compound, symmetry, case, theory, remark, result
Ba3SrY2Sb2O12, R3, holes, r2SCAN+SOC, -, maximum power factor divided by relaxation time at room temperature 27 ×10¹⁰ W/(m K² s); maximum power factor divided by relaxation time at 600 K 35 ×10¹⁰ W/(m K² s); maximum power factor divided by relaxation time at 900 K 39 ×10¹⁰ W/(m K² s)
zirconium phosphite, "P-3, #147", -, r2SCAN+rVV10, -, high-frequency edge of the phonon DOS 2541 cm-1; DOS-weighted average phonon frequency ω_av 657 cm-1; Debye temperature from the first moment of the phonon density of states 1261 K; max. phononic bandgap width 1281 cm-1; phonon zero-point energy E_ZP 122.2 meV per atom; mass-specific isochoric heat capacity at 298 K 0.632 J g⁻¹ K⁻¹
Ca3Fe2N4, "Imm2, #44", T = 300 K, r2SCAN, -, ω at 50% κ_ph accumulation 65 cm-1; ω at 90% κ_ph accumulation 192 cm-1
TiW, "Fd-3m, #227", "Ti 2p core electrons, reference: titanium, in space group 194", r2SCAN, -, binding energy E_B (E_F = 0) 453.17 eV; XPS chemical shift -0.63 eV; initial-state CLS -0.63 eV; final-state relaxation component of ΔBE 0.00 eV
Cs2HgSe2, "Pbam, #55", -, r2SCAN and r2SCAN+rVV10, -, high-frequency dielectric constant ε_∞ 3.91; ε_ionic 2.72; index of refraction 1.98; optical anisotropy Δn 0.345; reflectance R (hν < E_g) 0.108; optical polarizability 23.5 Å³ per formula unit
CaSc2Se4, P2/m, -, r2SCAN, -, temperature coefficient of the valence band edge at room temperature (fixed lattice) 0.13 meV/K; zero-point shift ΔE_VBM without lattice expansion 42 meV; fixed-lattice ΔE_VBM(300 K) 64 meV
paraelectric antimony sulfide iodide, "Pnma, #62", -, r2SCAN+rVV10, -, nearest-neighbour bond length d(Sb–S) 2.48 Å; nearest-neighbour bond length d(Sb–I) 3.11 Å
orthorhombic perovskite lanthanum chromium oxide, -, -, r2SCAN+U and HSE06, -, ν of the strongest IR band 401 cm-1; infrared intensity I_IR of the strongest IR-active phonon 818 km/mol; sum of IR intensities 5047 km/mol; highest polar LO phonon frequency 718 cm-1
BaGeB2Se6, "P1, #1", -, r2SCAN, -, nearest-neighbour bond length d(B–Se) 2.05 Å; nearest-neighbour bond length d(Ge–Se) 2.35 Å; nearest-neighbour bond length d(Ba–Se) 3.44 Å
potassium phthalimide, "P21/c, #14", -, r2SCAN+rVV10, -, high-frequency edge of the phonon DOS 3180 cm-1; DOS-weighted average phonon frequency ω_av 964 cm-1; Debye temperature from the first moment of the phonon density of states 1849 K; max. phononic bandgap width 1425 cm-1; phonon zero-point energy E_ZP 179.2 meV per atom; mass-specific isochoric heat capacity at 298 K 0.915 J g⁻¹ K⁻¹
ScAuSi, "P-6m2, #187", -, r2SCAN+SOC, "The undoped crystal's own electrons and holes change the coefficient by 10 μV/K or more up to 10²⁰ per cm³ at 300 K, up to 10²⁰ at 600 K and up to 10²⁰ at 900 K, and the second set's often at heavier doping and lower temperature too. Those values, of which some even have their sign reversed, hang on the overlap, and on giving electrons and holes the same relaxation time. r2SCAN can close a real gap. HSE06 gives these bands no gap", Seebeck tensor component S_aa at room temperature without doping 8 uV/K; Seebeck tensor component S_aa at 600 K without doping 17 uV/K; Seebeck tensor component S_aa at 900 K without doping 27 uV/K; intrinsic Seebeck coefficient along the c axis at room temperature -41 uV/K; intrinsic Seebeck coefficient along the c axis at 600 K -65 uV/K; intrinsic Seebeck coefficient along the c axis at 900 K -63 uV/K
BaSrGe, "Pnma, #62", -, HSE06+SOC, -, intrinsic electron or hole concentration at room temperature 5e+15 per cm³; intrinsic electron or hole concentration at 600 K 5.4e+17 per cm³; intrinsic electron or hole concentration at 900 K 4.1e+18 per cm³
Cs3Er2Br9, "R-3c, #167", T = 300 K, r2SCAN+rVV10, -, median phonon mean free path for heat conduction 6.5 nm; v_median of heat-carrying phonons 1.2 km/s; median phonon lifetime (heat-carrying modes) 4.3 ps
Y8C3NS4, "R-3m, #166", -, r2SCAN, -, Eliashberg coupling constant λ 0.19; percentage of the electron-phonon coupling constant λ from the three lowest branches 8 %; superconducting transition temperature 0.00 K; anisotropic superconducting transition temperature 0.00 K; phonon-enhanced Sommerfeld coefficient 6.3 mJ/(K² mol of formula units); DOS at E_F summed over both spin channels 0.14 per eV per atom
Sn2GeF8, "C2/m, #12", hole carriers, r2SCAN+SOC, -, absolute Seebeck coefficient S(T = 600 K) at doping level N = 1e+18 cm⁻³ 788 uV/K; absolute Seebeck coefficient S(T = 600 K) at doping level N = 1e+19 cm⁻³ 589 uV/K; absolute Seebeck coefficient S(T = 600 K) at doping level N = 1e+20 cm⁻³ 391 uV/K; absolute Seebeck coefficient S(T = 600 K) at doping level N = 1e+21 cm⁻³ 190 uV/K
MnInWO6, "P42nm, #102", -, r2SCAN+U and HSE06, has imaginary modes, high-frequency dielectric constant ε_∞ 5.27; index of refraction 2.30; optical anisotropy Δn 0.207; reflectance R (hν < E_g) 0.155; optical polarizability 14.6 Å³ per formula unit; highest polar LO phonon frequency 849 cm-1